DFT results

Compound; Space group; Case; Theory; Remark; Result
Y3ScAg2(101) surface; P4/mmm; slab thickness = 17.0 Å; r2SCAN+D3(BJ)-ATM; -; density of states within about 0.2 eV of the Fermi energy 0.993 states/eV per atom
Ag4CuIn3(11-20) surface; P3m1; slab thickness = 6.1 Å; DFT (LDA); -; density of states within about 0.2 eV of the Fermi energy 0.402 states/eV per atom
Ni4Cu3Zn(100) surface; I4/mmm; slab thickness = 4.0 Å; HISS; doubtful; density of states within about 0.2 eV of the Fermi energy 0.269 states/eV per atom
CaMgIn(100) surface; P4/nmm; slab thickness = 17.8 Å; r2SCAN+SOC; doubtful; density of states within about 0.2 eV of the Fermi energy 0.505 states/eV per atom
Ti3Ir(010) surface; Immm; slab thickness = 6.6 Å; DFT-HSE06; -; density of states within about 0.2 eV of the Fermi energy 0.853 states/eV per atom
MgRhZn; -; (001) film, ca. 14 Å thick, in the ordered crystal's own setting, outermost Mg sites occupied by In; rev-vdW-DF2; -; density of states within about 0.2 eV of the Fermi energy 0.476 states/eV per atom
B2 ScAg; -; -; r2SCAN+rVV10; -; "density of states within about 0.2 eV of the Fermi energy 0.707 states/eV per atom; mean Fermi velocity ⟨v_F⟩ 5.296 10⁵ m/s"
WMo2AlN4(11-20) surface; P3m1; slab thickness = 7.4 Å; DFT-HSE06; doubtful: a missing or small moment may come from starting with too little spin, or none; density of states within about 0.2 eV of the Fermi energy 0.211 states/eV per atom
TiMo3Ga2C2(11-20) surface; P3m1; slab thickness = 4.5 Å; DFT-HSE06; -; density of states within about 0.2 eV of the Fermi energy 0.350 states/eV per atom
BaPdSi3(100) surface; I4mm; slab thickness = 8.7 Å; DFT-PBEsol; doubtful; density of states within about 0.2 eV of the Fermi energy 0.390 states/eV per atom
Y4AgZn(110) surface; P4/mmm; slab thickness = 10.0 Å; rev-vdW-DF2; -; density of states within about 0.2 eV of the Fermi energy 1.412 states/eV per atom
La2Ni2Sn; P4/mbm; -; DFT-r2SCAN; -; density of states within about 0.2 eV of the Fermi energy 0.680 states/eV per atom
LaRhIn; P-62m; (10-10) surface, 19.6 Å film; DFT-HSE06; -; density of states within about 0.2 eV of the Fermi energy 0.549 states/eV per atom
TiNb4Ge3(101) surface; I4/mcm; slab thickness = 11.2 Å; DFT-r2SCAN; -; density of states within about 0.2 eV of the Fermi energy 0.625 states/eV per atom
CaNi4Sn6(100) surface; I-42m; slab thickness = 10.1 Å; DFT (LDA); -; density of states within about 0.2 eV of the Fermi energy 0.590 states/eV per atom
MoMn2Al; -; (110) film, ~8 Å thick, outermost Al replaced by Ga; DFT (LDA); -; "density of states within about 0.2 eV of the Fermi energy 0.868 states/eV per atom; spin polarization around the Fermi energy -31.48 %; largest local spin magnetic moment μ_spin 1.750 μ_B"